Computed values

Within r2SCAN meta-GGA, As on Si's site next to Ge on Si's site in 4H-SiC (P63mc) (4H polytype, charge +1, on the Si site with 4 C at 1.88 to 1.89 Å and the Si site with 4 C at 1.89 to 1.90 Å) (remark: such values missed their lab check) is found to have an initial-state ΔEB(Si 2p) w.r.t. perfect crystal (one atom at r = 3.5 Å from defect center, higher-valued of 2 site types at this r) of 0.43 eV, an initial-state shift in Si 2p core-electron binding energy (ΔCEBE) from its perfect-crystal value, for a single atom 3.9 Å from the defect center of 0.29 eV, an average change in silicon 2p binding energy from its perfect-crystal value for 2 atoms 4.1 Å from the defect center (initial-state approximation) of 0.23 eV and an average change in silicon 2p binding energy from its perfect-crystal value for 2 atoms 4.5 Å from the defect center (initial-state approximation) of 0.22 eV.
Within r2SCAN meta-GGA, the germanium–germanium complex (Ge_Si–Ge_Si) in β-Si3N4 (charge -2) (remark: such values missed their lab check) is found to have an initial-state ΔEB(Si 2p) w.r.t. perfect crystal (one atom at r = 2.6 Å from defect center, higher-valued of 2 site types at this r) of -1.20 eV, an initial-state shift in N 1s core-electron binding energy (ΔCEBE) from its perfect-crystal value, for a single atom 3.1 Å from the defect center of -0.81 eV, an initial-state shift in N 1s core-electron binding energy (ΔCEBE) from its perfect-crystal value, for a single atom 3.2 Å from the defect center of -0.85 eV, an initial-state Si 2p BE shift vs. pristine bulk (one atom at 3.5 Å from the defect center, lower-valued of 2 distinct environments there) of -1.83 eV, a silicon 2p initial-state chemical shift in binding energy, referenced to the perfect lattice and averaged over the 2 atoms in the higher-valued of 2 distinct sets lying 3.5 Å from the centre of the defect of -1.16 eV and an initial-state shift in N 1s core-electron binding energy (ΔCEBE) from its perfect-crystal value, for a single atom 3.6 Å from the defect center of -0.77 eV.